| formula | theory | volumetric mass density [g/cm^3] | number density [atoms/nm³] | average cation coordination number |
|---|---|---|---|---|
| amorphous Si81Ta19 oxide | a learned potential | 3.121 | 64.221 | 4.206 |